H adatoms on the Si-terminated (011) surface of IrSi (axes b < a < c), 1.57 nm² cell by r²SCAN+rVV10//rev-vdW-DF2 (remark: not checked against measurements; lies above a mixture of thinner and denser layers in rev-vdW-DF2) -> E_f per adsorbate at 2.5 nm⁻² (average, referenced to H₂(g)) -0.58 eV
an adlayer of SiCl on Co/Si-terminated CoSi2(110), 1.21 nm² cell by r²SCAN+rVV10//rev-vdW-DF2 (remark: not checked against measurements; the surface itself rearranges; at best metastable in rev-vdW-DF2; a forced packing, past saturation) -> ΔEf per adsorbate at θ = 10.7 nm⁻² (ref. SiH₄(g), HCl(g), H₂(g)) -1.13 eV
homoepitaxial Mo adatom layer on Mo(321), 1.11 nm² cell by rev-vdW-DF2 (remark: not checked against measurements) -> average formation energy per adsorbate at a coverage of 0.9 nm⁻², relative to bulk Mo 0.53 eV, average formation energy per adsorbate at a coverage of 5.4 nm⁻², relative to bulk Mo -0.02 eV, average formation energy per adsorbate at a coverage of 10.8 nm⁻², relative to bulk Mo 0.00 eV, average formation energy per adsorbate at a coverage of 16.2 nm⁻², relative to bulk Mo 0.00 eV
an adlayer of atomic H on Si-terminated PtSi(011) (axes b < a < c), 1.58 nm² cell by optB88-vdW//rev-vdW-DF2 (remark: not checked against measurements) -> E_f per adsorbate at 0.6 nm⁻² (average, referenced to H₂(g)) -0.64 eV, E_f per adsorbate at 2.5 nm⁻² (average, referenced to H₂(g)) -0.64 eV, E_f per adsorbate at 5.1 nm⁻² (average, referenced to H₂(g)) -0.63 eV, E_f per adsorbate at 7.6 nm⁻² (average, referenced to H₂(g)) -0.39 eV, E_f per adsorbate at 10.1 nm⁻² (average, referenced to H₂(g)) -0.28 eV, E_f per adsorbate at 12.7 nm⁻² (average, referenced to H₂(g)) -0.14 eV
an adlayer of C2H5 on Al/Sc-terminated Al3Sc(111), 1.16 nm² cell by RPBE//rev-vdW-DF2 (remark: not checked against measurements) -> mean energy of formation per adsorbate from CH₄(g) and H₂(g) at 7.7 per nm² 2.39 eV, mean energy of formation per adsorbate from CH₄(g) and H₂(g) at 8.6 per nm² 2.62 eV, mean energy of formation per adsorbate from CH₄(g) and H₂(g) at 10.3 per nm² 3.02 eV
adlayer of TaCp on Al-terminated Al3Ta(110), 1.4 nm² cell by optB88-vdW//rev-vdW-DF2 (remark: not checked against measurements) -> mean reaction energy per adsorbate for forming the adlayer from Ta(s), CH₄(g) and H₂(g), at 0.7 nm⁻² 4.97 eV, mean reaction energy per adsorbate for forming the adlayer from Ta(s), CH₄(g) and H₂(g), at 1.4 nm⁻² 4.56 eV, mean reaction energy per adsorbate for forming the adlayer from Ta(s), CH₄(g) and H₂(g), at 2.9 nm⁻² 4.60 eV, mean reaction energy per adsorbate for forming the adlayer from Ta(s), CH₄(g) and H₂(g), at 4.3 nm⁻² 5.04 eV
P adlayer on the Rh(111) surface, 1.01 nm² cell by r²SCAN+rVV10//rev-vdW-DF2 (remark: the surface itself rearranges; the slab's lower magnetic state isn't used) -> mean energy of formation per adsorbate from PH₃(g) and H₂(g) at 19.9 per nm² -0.75 eV
layer of adsorbed SiCl on silicon-terminated NiSi₂ (111), 1.15 nm² cell by optB88-vdW//rev-vdW-DF2 (remark: not checked against measurements) -> ΔEf per adsorbate at θ = 0.9 nm⁻² (ref. SiH₄(g), HCl(g), H₂(g)) -0.86 eV, ΔEf per adsorbate at θ = 3.5 nm⁻² (ref. SiH₄(g), HCl(g), H₂(g)) -1.16 eV, ΔEf per adsorbate at θ = 5.2 nm⁻² (ref. SiH₄(g), HCl(g), H₂(g)) -1.19 eV, ΔEf per adsorbate at θ = 10.4 nm⁻² (ref. SiH₄(g), HCl(g), H₂(g)) -0.85 eV
surface-bound NH on the Ni-terminated (100) plane of delta-phase Ni₂Si (unit-cell axes b < a < c), 1.05 nm² cell by RPBE//rev-vdW-DF2 (remark: not checked against measurements; the surface itself rearranges; lies above a mixture of thinner and denser layers in rev-vdW-DF2) -> mean energy of formation per adsorbate from NH₃(g) and H₂(g) at 9.6 per nm² 0.88 eV
TiN(100) slab with N/Ti termination and a CHC adsorbate layer, 1.07 nm² cell by r²SCAN+rVV10//rev-vdW-DF2 (remark: not checked against measurements; the surface itself rearranges) -> mean energy of formation per adsorbate from CH₄(g) and H₂(g) at 5.6 per nm² 4.47 eV, mean energy of formation per adsorbate from CH₄(g) and H₂(g) at 7.5 per nm² 4.56 eV, mean energy of formation per adsorbate from CH₄(g) and H₂(g) at 9.3 per nm² 4.71 eV
an adlayer of atomic Br on Mo/N-terminated β-Mo2N(001), 1.08 nm² cell by r²SCAN+rVV10//rev-vdW-DF2 (remark: not checked against measurements) -> E_f per adsorbate at 0.9 nm⁻² (average, referenced to Br₂(g)) -2.98 eV, E_f per adsorbate at 1.9 nm⁻² (average, referenced to Br₂(g)) -2.99 eV, E_f per adsorbate at 3.7 nm⁻² (average, referenced to Br₂(g)) -2.94 eV, E_f per adsorbate at 5.6 nm⁻² (average, referenced to Br₂(g)) -2.89 eV, E_f per adsorbate at 6.5 nm⁻² (average, referenced to Br₂(g)) -2.71 eV, E_f per adsorbate at 7.4 nm⁻² (average, referenced to Br₂(g)) -2.51 eV
N(CH₃)₂(ads) on tetragonal MoSi₂(112), Si termination, 1.24 nm² cell by r²SCAN+rVV10//rev-vdW-DF2 (remark: not checked against measurements; the surface itself rearranges; a forced packing, past saturation) -> ΔEf per adsorbate at θ = 7.3 nm⁻² (ref. CH₄(g), NH₃(g), H₂(g)) 2.08 eV
layer of atomic fluorine adsorbed on silicon-terminated TiSi(210) (cell axes ordered b < c < a), 0.97 nm² cell by r²SCAN+rVV10//rev-vdW-DF2 (remark: not checked against measurements; the surface itself rearranges; at best metastable in rev-vdW-DF2; may be far too high, as forms that rebuild the surface were set aside) -> E_f per adsorbate at 18.5 nm⁻² (average, referenced to F₂(g)) -3.79 eV
Al adlayer on the Ir(111) surface, 1.03 nm² cell by optB88-vdW//rev-vdW-DF2 (remark: not checked against measurements) -> average formation energy per adsorbate at a coverage of 1.0 nm⁻², relative to bulk Al -1.30 eV, average formation energy per adsorbate at a coverage of 3.9 nm⁻², relative to bulk Al -1.31 eV, average formation energy per adsorbate at a coverage of 5.8 nm⁻², relative to bulk Al -1.34 eV, average formation energy per adsorbate at a coverage of 7.8 nm⁻², relative to bulk Al -1.32 eV, average formation energy per adsorbate at a coverage of 9.7 nm⁻², relative to bulk Al -1.30 eV, average formation energy per adsorbate at a coverage of 11.6 nm⁻², relative to bulk Al -1.26 eV
an adlayer of NH2 on Al/Co-terminated CoAl(110), 0.91 nm² cell by rev-vdW-DF2 (remark: not checked against measurements; the surface itself rearranges; at best metastable in rev-vdW-DF2) -> mean energy of formation per adsorbate from NH₃(g) and H₂(g) at 14.3 per nm² 0.01 eV, mean energy of formation per adsorbate from NH₃(g) and H₂(g) at 15.4 per nm² 0.21 eV
an adlayer of atomic Br on Sc/Si-terminated ScSi(010) (axes c < a < b), 1.16 nm² cell by rev-vdW-DF2 (remark: not checked against measurements; the program warned about an electronic state) -> E_f per adsorbate at 7.7 nm⁻² (average, referenced to Br₂(g)) -2.52 eV, E_f per adsorbate at 8.6 nm⁻² (average, referenced to Br₂(g)) -2.33 eV
an adlayer of SiF on Si-terminated Mo5Si3(110), 1.01 nm² cell by r²SCAN+rVV10//rev-vdW-DF2 (remark: not checked against measurements; at best metastable in rev-vdW-DF2) -> ΔEf per adsorbate at θ = 10.9 nm⁻² (ref. HF(g), SiH₄(g), H₂(g)) -1.35 eV, ΔEf per adsorbate at θ = 12.9 nm⁻² (ref. HF(g), SiH₄(g), H₂(g)) -1.16 eV
layer of adsorbed (CH₃)₃CN on silicon-terminated NbSi₂ (10-12), 2.05 nm² cell by rev-vdW-DF2 (remark: not checked against measurements; lies above a mixture of thinner and denser layers in rev-vdW-DF2) -> ΔEf per adsorbate at θ = 3.4 nm⁻² (ref. CH₄(g), NH₃(g), H₂(g)) 2.03 eV
an adlayer of CHC on Hf/N-terminated HfN(100), 1.03 nm² cell by rev-vdW-DF2 (remark: not checked against measurements; the surface itself rearranges; at best metastable in rev-vdW-DF2; the program warned about an electronic state) -> mean energy of formation per adsorbate from CH₄(g) and H₂(g) at 11.7 per nm² 3.93 eV
adsorption layer of NH on the (10-11) facet of epsilon-phase TaN with nitrogen termination, 1.12 nm² cell by r²SCAN+rVV10//rev-vdW-DF2 (remark: not checked against measurements) -> mean energy of formation per adsorbate from NH₃(g) and H₂(g) at 0.9 per nm² -1.71 eV, mean energy of formation per adsorbate from NH₃(g) and H₂(g) at 3.6 per nm² -1.63 eV, mean energy of formation per adsorbate from NH₃(g) and H₂(g) at 4.5 per nm² -1.39 eV, mean energy of formation per adsorbate from NH₃(g) and H₂(g) at 7.1 per nm² -0.90 eV, mean energy of formation per adsorbate from NH₃(g) and H₂(g) at 8.0 per nm² -0.64 eV
NH₂ adlayer on the Si-terminated RhSi(011) surface (MnP-type structure, axes b < a < c), 1.58 nm² cell by RPBE//rev-vdW-DF2 (remark: not checked against measurements; the surface itself rearranges; may be far too high, as forms that rebuild the surface were set aside) -> mean energy of formation per adsorbate from NH₃(g) and H₂(g) at 13.9 per nm² 0.47 eV
CH adlayer on the W(110) surface, 1.14 nm² cell by r²SCAN+rVV10//rev-vdW-DF2 -> mean energy of formation per adsorbate from CH₄(g) and H₂(g) at 14.1 per nm² 1.01 eV
an adlayer of atomic B on Pt(111), 1.29 nm² cell by r²SCAN+rVV10//rev-vdW-DF2 (remark: the surface itself rearranges; may be far too high, as forms that rebuild the surface were set aside) -> mean energy of formation per adsorbate from BH₃(g) and H₂(g) at 7.0 per nm² -1.89 eV, mean energy of formation per adsorbate from BH₃(g) and H₂(g) at 9.3 per nm² -1.78 eV, mean energy of formation per adsorbate from BH₃(g) and H₂(g) at 14.8 per nm² -1.42 eV, mean energy of formation per adsorbate from BH₃(g) and H₂(g) at 21.8 per nm² -1.16 eV, mean energy of formation per adsorbate from BH₃(g) and H₂(g) at 23.3 per nm² -1.06 eV
adlayer of atomic Ti on Si/Ti-terminated C54-TiSi2(131) (axes a < b < c), 1.11 nm² cell by rev-vdW-DF2 (remark: not checked against measurements) -> average formation energy per adsorbate at a coverage of 0.9 nm⁻², relative to bulk Ti 0.28 eV
adlayer of TiCp on Al-terminated Al3Ti(110), 1.87 nm² cell by rev-vdW-DF2 (remark: not checked against measurements; at best metastable in rev-vdW-DF2; a forced packing, past saturation) -> mean reaction energy per adsorbate for forming the adlayer from Ti(s), CH₄(g) and H₂(g), at 4.8 nm⁻² 5.02 eV
an adlayer of CHC on Si-terminated HfSi(210) (axes b < c < a), 1.07 nm² cell by r²SCAN+rVV10//rev-vdW-DF2 (remark: not checked against measurements) -> mean energy of formation per adsorbate from CH₄(g) and H₂(g) at 6.5 per nm² 3.49 eV, mean energy of formation per adsorbate from CH₄(g) and H₂(g) at 7.5 per nm² 3.55 eV, mean energy of formation per adsorbate from CH₄(g) and H₂(g) at 8.4 per nm² 3.79 eV
Al adlayer on the Ru(0001) surface, 1.02 nm² cell by r²SCAN+rVV10//rev-vdW-DF2 (remark: not checked against measurements; lies above a mixture of thinner and denser layers in rev-vdW-DF2) -> average formation energy per adsorbate at a coverage of 3.9 nm⁻², relative to bulk Al -0.96 eV, average formation energy per adsorbate at a coverage of 5.9 nm⁻², relative to bulk Al -1.14 eV, average formation energy per adsorbate at a coverage of 7.9 nm⁻², relative to bulk Al -1.11 eV
NiSi(111) slab with Ni/Si termination and a SiH₃ adsorbate layer, 1.16 nm² cell by rev-vdW-DF2 (remark: not checked against measurements) -> mean energy of formation per adsorbate from SiH₄(g) and H₂(g) at 0.9 per nm² -0.88 eV, mean energy of formation per adsorbate from SiH₄(g) and H₂(g) at 2.6 per nm² -0.87 eV, mean energy of formation per adsorbate from SiH₄(g) and H₂(g) at 3.5 per nm² -0.81 eV, mean energy of formation per adsorbate from SiH₄(g) and H₂(g) at 4.3 per nm² -0.76 eV, mean energy of formation per adsorbate from SiH₄(g) and H₂(g) at 5.2 per nm² -0.70 eV, mean energy of formation per adsorbate from SiH₄(g) and H₂(g) at 6.0 per nm² -0.59 eV
an adlayer of BH on Cu(111), 0.9 nm² cell by r²SCAN+rVV10//rev-vdW-DF2 (remark: at best metastable in rev-vdW-DF2) -> mean energy of formation per adsorbate from BH₃(g) and H₂(g) at 17.7 per nm² -1.08 eV, mean energy of formation per adsorbate from BH₃(g) and H₂(g) at 22.2 per nm² -0.88 eV
NiAl(110) slab with Al/Ni termination and an Al(CH₃) adsorbate layer, 0.94 nm² cell by rev-vdW-DF2 (remark: not checked against measurements) -> mean reaction energy per adsorbate for forming the adlayer from Al(s), CH₄(g) and H₂(g), at 1.1 nm⁻² -0.31 eV, mean reaction energy per adsorbate for forming the adlayer from Al(s), CH₄(g) and H₂(g), at 2.1 nm⁻² -0.35 eV, mean reaction energy per adsorbate for forming the adlayer from Al(s), CH₄(g) and H₂(g), at 3.2 nm⁻² -0.36 eV, mean reaction energy per adsorbate for forming the adlayer from Al(s), CH₄(g) and H₂(g), at 4.3 nm⁻² -0.39 eV, mean reaction energy per adsorbate for forming the adlayer from Al(s), CH₄(g) and H₂(g), at 5.3 nm⁻² -0.39 eV, mean reaction energy per adsorbate for forming the adlayer from Al(s), CH₄(g) and H₂(g), at 6.4 nm⁻² -0.38 eV
adlayer of atomic H on Al/Cu-terminated θ-CuAl2(101), 1.41 nm² cell by optB88-vdW//rev-vdW-DF2 (remark: not checked against measurements; lies above a mixture of thinner and denser layers in rev-vdW-DF2) -> E_f per adsorbate at 8.5 nm⁻² (average, referenced to H₂(g)) -0.11 eV
an adlayer of SiF on Si-terminated ZrSi2(021) (axes c < a < b), 0.92 nm² cell by r²SCAN+rVV10//rev-vdW-DF2 (remark: not checked against measurements; lies above a mixture of thinner and denser layers in rev-vdW-DF2) -> ΔEf per adsorbate at θ = 13.1 nm⁻² (ref. HF(g), SiH₄(g), H₂(g)) -1.09 eV